Simulation summary

- Ga4Al3P2As5 in #44: TASK hole conductivity effective mass (directional harmonic mean) 0.249 m₀
- Tl5HF4 in #12, constrained to the Cs5HF4 lattice: PBEsol effective mass of electrons 0.73 m₀
- ZrTiSn2Se2 in P4mm, at 4 GPa: WC DOS within ~0.2 eV of EF 0.402 states/eV per atom
- In2Ga2AsSb3 in #156: PBEsol Hill shear modulus 23.28 GPa, E_VRH 60.07 GPa, second-order elastic constant C11 78.27 GPa, second-order elastic constant C12 34.59 GPa, second-order elastic constant C13 26.15 GPa, second-order elastic constant C33 100.2 GPa
- RhCuAl2 in #123: WC DOS within ~0.2 eV of EF 0.295 states/eV per atom, mean Fermi velocity ⟨vF⟩ 7.332 10⁵ m/s, Hill shear modulus 73.18 GPa, E_VRH 191.1 GPa, second-order elastic constant C11 223.9 GPa, second-order elastic constant C12 131.5 GPa
- La2Y3LuO9 in #156, (10-10) biaxial strain, ε = -0.8%: optPBE-vdW calculated smallest valence-to-conduction band gap at the same k-point 4.042 eV
- InAl3As2P2 in #156, -1.5% uniaxial deformation along [11-20], cell otherwise fixed: DD-PBE0 calculated band gap 2.01 eV
- V4Fe2NiPtSn4 in I-4: MACE-MPA-0 (machine-learned potential) second-order elastic constant C44 23.59 GPa, Hill-averaged Poisson ratio 0.385, longitudinal sound velocity vl (polycrystalline) 4.560 km s⁻¹, transverse sound velocity vt of the polycrystalline aggregate 1.970 km s⁻¹, θD^el 255.7 K
- SrSb4O6Br2 in #139, (001) biaxial strain, ε = -1.5%: HSE06+D3 mean atomic volume 17.8 Å³ per atom
- La2LuAg in #139: MACE-MPA-0 (machine-learned potential) Hill shear modulus 19.70 GPa, E_VRH 49.23 GPa, second-order elastic constant C11 63.01 GPa, second-order elastic constant C12 22.72 GPa, second-order elastic constant C13 23.44 GPa, second-order elastic constant C33 38.03 GPa
- Ba3HfSnO7 in #107: PBEsol calculated band gap 2.96 eV
- BaCu2InSe3S in Cm, -1.5% uniaxial strain along [010]: PBEsol mean atomic volume 23.7 Å³ per atom